Computed values

Calculations on the (111) surface of Cu3Pt (space group Pm-3m) (4.3 Å film) with MEAM (force field) yield a surface energy of 1.37 J/m². With SevenNet-0 (machine-learned potential), we obtain for the (001) surface of monoclinic ZrO2 (space group P21/c) (5.2 Å film) a surface energy of 1.03 J/m². When ZrO2 (monoclinic, P21/c) is measured, the mean surface energy is 3.4 J/m² (surface enthalpy, anhydrous surface, averaged over facets, calorimetry on nanoparticles). Calculations on the (001) face of rutile HfO2 (9.7 Å slab) with GGA-PBE yield a surface energy of 1.62 J/m². Calculations on the (11-20) face of rhombohedral ZnPtAs2 (space group R3m) (6.1 Å slab) with SevenNet-l3i5 (machine-learned potential) yield a surface energy of 0.21 J/m². Calculations on the (110) face of orthorhombic Ta2CuAl (space group Pmmm) (9.2 Å slab) with PET-OMAD-S (machine-learned potential) yield a surface energy of 2.15 J/m². With GGA-PBE, we obtain for the (001) face of orthorhombic Au3Ag2 (space group Immm) (21.5 Å slab) (remark: doubtful: it includes the strain energy of another functional's geometry) a surface energy of 1.06 J/m². With GGA-PBEsol, we obtain for the (10-11) face of hexagonal TiO2 (space group P6_222) (7.8 Å slab) a surface energy of 0.27 J/m². Experiment gives TiO2 (rutile, P42/mnm) a mean surface energy of 2.2 J/m² (anhydrous surface). Calculations on the (11-20) face of hexagonal Ti2CS (space group P6_3/mmc) (4.7 Å slab) with GGA-PBEsol yield a surface energy of 2.52 J/m². Calculations on the (010) face of orthorhombic TiRuO4 (space group Cmmm) (13.2 Å slab) with GGA-PBEsol yield a surface energy of 0.66 J/m². With PET-OMat-S (machine-learned potential), we obtain for the (10-10) face of 4H-ZnSe (10.3 Å slab) a surface energy of 0.38 J/m². In experiments on ZnSe (F-43m), the surface energy is 0.6 J/m² ((110) face, fracture energy, fracture experiments). Calculations on the (100) face of matlockite-type BaFCl (space group P4/nmm) (4.4 Å slab) with GGA-PBE yield a surface energy of 0.27 J/m². With r²SCAN, we obtain for the (10-10) face of hexagonal WN (space group P6_3mc) (10.1 Å slab) (remark: doubtful: it includes the strain energy of another functional's geometry) a surface energy of 1.21 J/m².